Calculated properties

Cd$_{2}$HgZnSe$_{4}$ in P1, #1, Cu at the Hg position, sublattice concentration 1/4 | DFT-LDA (remark: doubtful) | total spin moment m$_{s}$ of the cell: 0.001 Bohr magnetons | highest spin magnetic moment among all atomic sites: 0.000 Bohr magnetons
NiAl$_{3}$ (010) in C2/m, #12, 4.2 Å thick film | DFT (PBE) | vacuum work function: 4.4 eV
Zn$_{5}$S$_{3}$SeTe (100) in Imm2, #44, 8.0 Å thick film | PBEsol+D3(BJ) | IP: 5.1 eV
NbW$_{2}$ (100) in I4/mmm, #139, 6.4 Å thick film | DFT (PBE) | vacuum work function: 4.2 eV
MgO in Fm-3m, (001) surface, 12.6 Å film | r2SCAN+rVV10 | IP: 5.5 eV [expt.: MgO (Fm-3m): ionisation energy = 6.7 eV (MIES)]
wurtzite CdO, neutral O vacancy, in the cadmium-rich limit, using a cell of 36 atoms | PET-OMat-S (machine-learned potential) | defect formation energy: 0.5 eV
4H-SiC (10$\bar{1}$0), H-terminated 8.0 Å slab | DFT (PBE) | CBM depth below vacuum: 2.2 eV
S in P3$_{2}$21, #154, Sb at a substitutional site, sublattice concentration 1/27 | HSE06@PBE | calculated E$_{gap}$ (HOMO-LUMO): 1.488 eV | total spin moment m$_{s}$ of the cell: 1 Bohr magnetons | highest spin magnetic moment among all atomic sites: 0.278 Bohr magnetons
SnGeO4 in Cmmm, (100) surface, 9.7 Å film | HSE06 hybrid DFT | calculated bandgap energy: 2.0 eV
Pd$_{2}$SiGe (010) in Pmc2$_{1}$, #26, 12.3 Å thick film | PET-MAD-S 1.6 (machine-learned potential) | surface energy γ: 1.5 J m⁻²
Mo$_{2}$SSe$_{3}$ in Cm, #8 | HSE06@PBE | calculated bandgap energy: 1.2 eV
SnGeSiN$_{4}$ in Pm, #6, Ga at the Sn position (site 1 of 2), sublattice concentration 1/4 | HSE06 hybrid DFT (remark: doubtful: the k-mesh, or the interpolation on it, may be too coarse) | total spin moment m$_{s}$ of the cell: 1 Bohr magnetons | highest spin magnetic moment among all atomic sites: 0.205 Bohr magnetons
Bi2O2Se in I4/mmm, (101) surface, 11.1 Å film | HSE06@PBE | calculated lowest direct band-gap energy E$_{dir}$: 2.197 eV
orthorhombic MgSiN2 in Pna21, (100) surface, 13.2 Å film | PET-OMat-S+D3(BJ) (machine-learned potential) | surface energy γ: 2.3 J m⁻²
SrAl$_{2}$Si$_{2}$ in P$\bar{3}$m1, #164, Ba at the Sr position, sublattice concentration 1/6 | SevenNet-0 (machine-learned potential) | substitution energy E$_{sub}$: 0.0 eV
Bi$_{2}$Sb$_{4}$Te$_{9}$ in C2/m, #12, two-dimensional structure, thickness of 2 layers | DFT-LDA | IP: 4.8 eV
BaSrTi$_{2}$O$_{6}$ in Fm$\bar{3}$m, #225 | DFT (PBEsol) (remark: doubtful: it includes the strain energy of another functional's geometry) | energy relative to the composition-weighted average of SrTiO$_{3}$ and BaTiO$_{3}$ in their I4/mcm forms: 7.590 meV per atom
vacancy-ordered double perovskite Cs$_{2}$SnI$_{6}$ (111), 20.0 Å thick film | DFT (PBEsol) | avg. NN distance r$_{NN}$: 3.121 Å | slab thickness between the outermost nuclei: 16.66 Å | min. internuclear distance: 2.858 Å
Ti$_{2}$CN in P4/mmm, #123, neutral Ti vacancy (next to 4 C and 2 N), 32 atoms/cell | DFT (PBEsol) | mean radial displacement of the defect's first coordination shell (positive outward): 0.049 Å | displacement d$_{max}$ of the most displaced host atom: 0.073 Å
rock-salt BaO in Fm-3m, (110) surface, 6.0 Å film | PBE+D4 (remark: doubtful: it includes the strain energy of another functional's geometry) | surface energy γ: 1.1 J m⁻²
tetragonal BaNi$_{2}$As$_{2}$ (100) in I4/mmm, #139, 12.2 Å thick film | DFT (PBE) | vacuum work function: 3.6 eV
InB3P2Sb2 in R3m, Sn substituting for In, 1 in 4 | PET-OMat-S+D3(BJ) (machine-learned potential) | substitution energy E$_{sub}$: 0.2 eV
P-AuBr, two-dimensional structure, thickness of 2 layers | PBE+D3(BJ) (remark: doubtful) | avg. NN distance r$_{NN}$: 2.490 Å | thickness between the outermost atoms: 10.26 Å | mean interlayer spacing ⟨d⟩: 6.240 Å
Ba$_{2}$LaTaO$_{6}$ in R$\bar{3}$, #148, neutral interstitial Ta, 30 atoms/cell | r2SCAN meta-GGA | total spin moment m$_{s}$ of the cell: 1 Bohr magnetons | highest spin magnetic moment among all atomic sites: 0.178 Bohr magnetons